Simulation summary

H/Si(111) surface, H-covered everywhere but the reaction site, reaction SiCl4(g) → SiCl3* + Cl* (dissociative adsorption) at two neighbouring top atoms (bare Si and bare Si), periodic surface cell, 1.15 nm² by r²SCAN+rVV10 (remark: this method missed its lab check on barriers) → transition-state energy relative to the adsorbed state 0.55 eV, TS energy vs. separated reactants 0.20 eV, E$_{a}$,rev 2.79 eV, overall energy barrier (largest rise from any state to a later one) 0.55 eV
hydroxylated monoclinic ZrO$_{2}$($\bar{1}$11) with 4.5×10¹⁴ bridging OH/cm², after adsorbing 6.0×10¹⁴ HCl/cm², removal of one surface atom as ZrCl4(g), 1.33 nm^2 surface supercell by r²SCAN+rVV10 (remark: not checked against measurements; a rebuilt layer, which a real surface needn't reach; an upper bound) → removal energy at the easiest site found, with any ligands taken from the surface 5.35 eV
Ga dangling bond (backed by three N) with added H near the interface of SiO2 on GaN(1-100), 0.6 Å from interface 1 on the GaN side by TASK (remark: one site in one model; shallow levels aren't counted; a lower structure may be missing; the passivant doesn't stay bonded at the defect; the defect moves or rebonds away from this site) → stable charge state at the VBM of GaN 2 e, stable charge q at the GaN conduction-band edge Fermi level position 0.00 e
In-Ga-O in the amorphous phase (In:Ga at. ratio 1:1), O atom (bonded to 2 In and 2 Ga; 2.73 Å from the defect) at an O vacancy (charge +2; the missing O was bonded to 1 In and 2 Ga; nearest metals Ga at 2.3 Å, Ga at 2.3 Å, Ga at 2.6 Å, Ga at 2.8 Å and In at 3.1 Å) by r2SCAN (remark: such values missed their lab check; a learned potential made the glass) → ¹⁷O quadrupole coupling C_Q (eQV_zz/h) 3.58 MHz, electric field gradient asymmetry parameter 0.81
gas-phase dissociation RuMe3 → RuMe2 + CH3 by B2GP-PLYP-D3(BJ)//ωB97X-D3(BJ) (remark: not checked against measurements) → ΔE$_{diss}$(0 K) 2.47 eV
In-Zn-O in the amorphous phase (In:Zn at. ratio 5:1), In atom (bonded to 4 O at 2.02 to 2.11 Å), defect-free quenched configuration #1 by LAK on r²SCAN geometries (remark: such values missed their lab check, which had only other elements; a learned potential made the glass; the sign means little, as η is near 1) → ¹¹⁵In quadrupolar coupling constant C_Q -153 MHz
otherwise H-covered GaN(0001), reaction NH3(g) + CH3* → NH2* + CH4(g) (exchange with a surface group; the molecule's H atom bonds to the surface group's C atom, and the rest of the molecule stays on the surface) at a surface Ga atom, H on three top atoms in four, a neighbouring Ga bears H, 1.05 nm² cell by r²SCAN+rVV10 (remark: not checked against measurements; includes a rearrangement after desorption) → energy required to desorb the gaseous product -0.06 eV
the reaction AlHI* → AlH* + I* on Cu(111) by rev-vdW-DF2 (remark: this method puts whole depositions too far uphill; an adsorbate has partly split) → reaction energy E$_{rxn}$, non-interacting separate adsorbates -0.03 eV
O$_{2}$ adsorbed on the clean RuAl(110) surface, associative (non-dissociative) adsorption at 1.00 nm⁻² by vdW-DF2 (remark: at best metastable, as a reacted form is lower in r2SCAN+rVV10) → shortest interfacial O-Ru bond, adsorbate O to substrate Ru 1.97 angstrom
amorphous In-Ga-Zn oxide (In:Ga:Zn = 1:1:2), In atom (with a share of the trapped electrons; neighbours O at 2.12, 2.20, 2.26, 2.28 and 2.32 Å; nearest metal Ga at 2.93 Å; 3.22 Å from the defect) at interstitial H (charge -1; as a hydroxyl; nearest metals Zn at 2.3 Å, In at 2.5 Å, In at 2.8 Å, Zn at 2.8 Å and Ga at 3.1 Å) by HSE06 ΔSCF on r²SCAN geometries (remark: not checked against measurements; a learned potential made the glass; it may ionize in a larger cell; metals trap two of the electrons, and in HSE06 such forms are almost never as stable as charge +1; includes a lasting rearrangement of the glass; without the cell's charged background, about 0.2 eV higher per unit of positive charge) → ΔE$_{B}$(In 3d) with respect to the pristine-film In average -0.88 eV
4H-SiC [P63mc], B on C's site next to F on C's site, in its lowest form at each charge by r2SCAN (remark: not checked against measurements) → lowest diagonal component of the elastic dipole tensor in its principal axes, for charge state +2 and a Fermi level at the valence band edge (positive if it swells the crystal) 4.1 eV, intermediate principal value of the elastic dipole tensor (positive = expansive) for charge state +2, Fermi level at the VBM 17.2 eV, largest principal value of the elastic dipole tensor in charge state +2 with the Fermi level at the VBM (positive for lattice expansion) 19.1 eV
wurtzite-type GaN with zinc substituted on 25% and tungsten on 8.33% of the cation sites, zero external stress, random alloy modelled by one Ga$_{32}$Zn$_{12}$W$_{4}$N$_{48}$ SQS by HSE06 (remark: not checked against measurements) → lattice constant a 3.236 angstrom, unit-cell parameter c 5.234 angstrom
an isolated pair of neutral Zr and Tc atoms, lowest electronic state found, head-on collision, by centre-of-mass energy by scalar-relativistic PBE0 (remark: not checked against measurements) → minimum interatomic separation R$_{min}$ in a collision at 1 eV 1.609 angstrom, minimum interatomic separation R$_{min}$ in a collision at 3 eV 1.564 angstrom, minimum interatomic separation R$_{min}$ in a collision at 10 eV 1.467 angstrom, minimum interatomic separation R$_{min}$ in a collision at 30 eV 1.320 angstrom, minimum interatomic separation R$_{min}$ in a collision at 100 eV 1.109 angstrom, minimum interatomic separation R$_{min}$ in a collision at 300 eV 0.901 angstrom
a free-standing (101) film of 5 cation layers cut from tetragonal (P42/nmc) HfO2, indexed on a 3.6 × 3.6 × 5.2 Å cell, with 1 × (O replaced by 2 F) on each face per 45 Å² cell by r²SCAN+rVV10 (remark: the same calculation in HSE06 missed its lab check; it may have no barrier to the lower form; only metastable; the k-mesh can miss a band edge) → ionization energy from the bulk VBM averaged over both surfaces 8.44 eV
amorphous SiO2 with 4.1 OH per nm², etch step (*O)SiF3 + HF(g) + H2O(g) → *OH + H2O(g) + SiF4(g) (HF breaking the last Si-O back bond, with H2O as the proton's relay; once the site has reacted with 2 HF), at a site where one Si atom starts bonded to F at 1.56, F at 1.57, F at 1.57, O at 1.60 Å, 1.45 nm² cell by ωB97M-V//r²SCAN+rVV10 with a CCSD(T) cluster correction (remark: not checked against measurements; one patch of a glass that a learned potential made; one site of one small amorphous model; the surface is metastable, as it has a lower form) → joint adsorption energy of both molecules prior to reaction, with negative values for bound states -1.06 eV, energy of the separated products relative to the separated reactants -0.18 eV, reaction energy with products still adsorbed, relative to the separated reactants -0.77 eV, energy change on desorption of both gaseous products 0.60 eV
a-HfO$_{2}$/a-SiO$_{2}$ between TiN(001) electrodes with 1.7 extra O atoms per nm², N atom (bonded to 6 Ti at 1.91 to 2.47 Å; 2.2 Å from the defect's centre; 1.8 Å into the electrode from the electrode's outer plane against the amorphous HfO2) at interstitial O (3.2 Å into the electrode from the electrode's outer plane against the amorphous HfO2) in a stack by PBEsol ΔSCF on r²SCAN geometries (remark: atoms' shifts narrowly missed their lab check; one small model of the interface) → N 1s XPS peak position in binding energy (E$_{F}$ = 0, calibrated to one measured peak) 396.94 eV, ΔBE of N 1s (reference: mean line inside the electrode, defect absent) -0.46 eV, initial-state contribution to the N 1s core-level shift relative to the mean line position inside the electrode without the defect -0.33 eV, contribution of final-state effects to the nitrogen 1s XPS shift from the mean peak position inside the electrode of the defect-free system -0.13 eV
cubic Al [No. 225], brittle cleavage on a (111) plane containing an interstitial oxygen layer, O areal density 3.63 nm⁻², i.e. 1 per 4 in-plane primitive cells, uncharged cell, interlayer spacing 2.30 Å at the cut by r²SCAN+rVV10 on r²SCAN geometries (remark: not checked against measurements) → E$_{seg}$ per O atom (bulk → relaxed cleavage surface, negative values weaken cohesion) -1.06 eV, relative change in relaxed work of separation with respect to the pure crystal -28.0 %, relaxed work of separation W$_{sep}$ (both surfaces combined) 1.587 J m⁻²
uncovered W(110) vs. NH$_{2}$/NH-terminated amorphous Si$_{3}$N$_{4}$ (4.3 and 4.3 per nm² respectively), initial uptake of tetraisopropoxohafnium after the inhibitor (dimethylamino)trimethylsilane (100 Pa; a full layer wherever it stays), at 10 Pa precursor by transition-state theory on r²SCAN+rVV10 (no better than guessing on published processes) (remark: this method missed its lab check on sticking probabilities; first steps on ideal surfaces, not a film's selectivity; one patch of a glass that a learned potential made; the slab has a lower form; this approach missed its lab check on selectivity; uptake on W(110) may be too high) → log10 of the uptake rate ratio of W(110) to Si$_{3}$N$_{4}$ at 150 °C -14.2, log10 of the uptake rate ratio of W(110) to Si$_{3}$N$_{4}$ at 250 °C -13.5, log10 of the uptake rate ratio of W(110) to Si$_{3}$N$_{4}$ at 350 °C -12.4
(001)-oriented silicon with a chemisorbed hydrogen adlayer (2×1 reconstruction), neutral N atom on Si's site, slab area 2.36 nm² per cell by RPBE//r²SCAN+rVV10 (remark: r2SCAN+rVV10 missed its lab check) → segregation energy from the ninth atomic layer to the top atomic layer, with that site's H gone to the gas as ½ H2 (negative if favourable) -1.48 eV
GaAs (F-43m) with C on 3.12% of the Ga sites (6.9×10²⁰ cm⁻³), periodic array of neutral dopants, at the undoped r2SCAN lattice by r2SCAN (remark: not checked against measurements) → computed ΔE$_{g}$ from dopant-induced strain only 0.101 eV
reaction Ni(tmeda)Cl2* → Ni(CH3N(CH3)CH2CHN(CH3)CH3)Cl2* + H* on Al/Ni-terminated NiAl(110) precovered with 6.1 Cl per nm², 1.64 nm² cell, tmeda: tetramethylethylenediamine by optB88-vdW//rev-vdW-DF2 (remark: the same calculation in rev-vdW-DF2 missed its lab check on clean surfaces' barriers; the layer rearranges into a higher form than its reference, and a lower one may exist; the search may have missed a lower arrangement of the layer) → activation energy from the adsorbed reactant 2.38 eV, apparent activation energy relative to the gas-phase reactant 0.29 eV, TS energy shift, covered minus clean surface, gas-referenced -0.22 eV
reaction Rh(cod)Cp(g) + 1/9 (CH3)3CNH2(g) → Rh(s) + 5/6 cod(g) + 7/6 CpH(g) + 5/18 CH3CCH(g) + 1/9 HCN(g), cod: 1,5-cyclooctadiene by ωB97M(2) with measured sublimation enthalpies (remark: the same calculation in ωB97M-V missed its lab check) → reaction enthalpy ΔH at T = 298 K 1.50 eV
wurtzite-type GaN with zinc substituted on 16.7% and titanium on 16.7% of the cation sites, zero external stress, random alloy modelled by one Ga$_{32}$Zn$_{8}$Ti$_{8}$N$_{48}$ SQS by r²SCAN+rVV10 (remark: the same calculation in HSE06 missed its lab check) → computed band gap (counting any defect levels) 1.57 eV
amorphous Ga$_{2}$O$_{3}$, Ga atom (bonded to 5 O; 2.39 Å from the defect) at an O vacancy holding one H (charge -1; as H on metal; the missing O was bonded to 3 Ga; nearest metals Ga at 1.8 Å, Ga at 1.9 Å, Ga at 2.4 Å, Ga at 3.3 Å and Ga at 3.6 Å) by r2SCAN (remark: not checked against measurements; a learned potential made the glass; metals trap two of the electrons, and in HSE06 such forms are almost never as stable as charge +1; without the cell's charged background, about 0.2 eV higher per unit of positive charge; with the core hole its sign may differ) → initial-state ΔBE(Ga 1s) vs. the Ga mean in the defect-free film 0.31 eV, defect-induced initial-state shift in the Ga 1s binding energy of the same atom 0.49 eV